{"compound": "InGa2PAs2", "space_group": "No. 44", "method": "GGA-PBEsol", "formation energy [eV/atom]": -0.28}
{"compound": "Al5P3Bi2", "space_group": "No. 160", "method": "BEEF-vdW", "density of states within about 0.2 eV of the Fermi level [states/eV per atom]": 0.087}